LiHfPtTl in F-43m; GGA-PBEsol; elastic stiffness constant C44: 90.56 GPa; Poisson's ratio ν_H in the Hill approximation: 0.311; aggregate compressional wave velocity V_P: 3.860 km s⁻¹; polycrystalline transverse sound velocity: 2.022 km s⁻¹; Debye temperature from elastic constants: 261.5 K
CsInW₂O₈ in P-3m1, #164; PET-OMat-S (machine-learned potential); elastic stiffness constant C44: 20.10 GPa; Poisson's ratio ν_H in the Hill approximation: 0.207; aggregate compressional wave velocity V_P: 3.288 km s⁻¹; polycrystalline transverse sound velocity: 1.999 km s⁻¹; Debye temperature from elastic constants: 234.2 K